Computed values

PdTl₂BrF₃ (Amm2); r2SCAN meta-GGA; magnetic moment: 0.00 μB per atom
Na3PO4 (I-42m); r2SCAN meta-GGA; magnetic moment: 0.00 μB per atom
Ba4CeMn3O12 (R-3m); r2SCAN+U; ΔHf: -2.81 eV atom⁻¹
ZnTl₂I₄ (P2₁); HSE06 hybrid DFT; calculated minimum direct band gap: 3.55 eV
Rh₃Cr₄Ge (P4/mmm); DFT (PBE); ΔHf: -0.15 eV atom⁻¹
Fe₄MnTa (F-43m); r2SCAN meta-GGA; largest local moment: 3.61 Bohr magnetons; magnetisation μ0M: 1.78 T; Fermi-level spin polarization magnitude: 3 %; lowest energy among non-FM spin configurations, referenced to FM: 163.4 meV per magnetic atom
BaLaSbO (P4/nmm); r2SCAN+rVV10; calculated band gap: 0.00 eV
SnCsI₂Cl (Cm); r2SCAN meta-GGA; V/N: 44.5 Å³/atom